DFT results

## AlLa2O6Sc [#14], O monovacancy (V_{O}), site 4e at 0.19 0.01 0.26, in the growth that favours it most
r2SCAN with HSE06 band edges results
formation energy at the VBM for charge state +2: -6.15 eV
formation energy at the VBM for charge state +1: -2.90 eV
formation energy at the VBM for charge state 0: 1.19 eV
formation energy at the VBM for charge state -1: 6.64 eV
formation energy at the VBM for charge state -2: 12.51 eV